Simulation summary

| formula | space group | case | theory | EA [eV] | measured |
|---|---|---|---|---|---|
| BiSbTe3 | C2/m, monoclinic | sheet, 1 ML | HSE06 | 4.17 | - |
| ZrTiO4 (zirconium titanate) | Pc, monoclinic | (010) surface plane, film 5.0 angstroms in thickness | GGA-PBE | 4.38 | - |
| GaInS3(10-10) | R32, rhombohedral | film 5.5 angstroms in thickness | vdW-DF-cx | 4.30 | - |
| AlN (aluminum nitride) | Fm-3m, cubic | (110) surface plane, film 7.2 angstroms in thickness | GGA-PBEsol | 3.78 | AlN (P63mc): electron affinity 1.9 eV |
| MgO2Zn(11-20) | P3m1, trigonal | film 6.5 angstroms in thickness | GGA-PBEsol | 3.59 | - |
| BeCdSSe(11-20) | R3m, rhombohedral | film 5.8 angstroms in thickness | PBE0@PBE | 3.09 | - |
| galena (lead(II) sulfide) | Fm-3m, cubic | (001) surface plane, film 9.0 angstroms in thickness | r²SCAN | 3.39 | PbS (Fm-3m): electron affinity 4.6 eV (300 K) |
| ScCu2GaO4 | P-3m1 | (11-20) surface, 4.6 Å film | LDA | 3.96 | - |
| GeO4Ti(010) | Cmmm, orthorhombic | film 9.8 angstroms in thickness | GGA-PBE | 6.68 | - |
| cadmoselite (cadmium selenide) | - | (10-10) surface plane, film 11.2 angstroms in thickness | PBE+D4 | 4.45 | CdSe (P63mc): electron affinity 4.95 eV (approximate value) |
| Ge2Si3 | C2/m | (100) surface, 5.7 Å film, hydrogen-capped | GGA-PBE | 3.36 | - |
| Ge3SSeTe(010) | Cm, monoclinic | film 6.0 angstroms in thickness | LDA | 4.33 | - |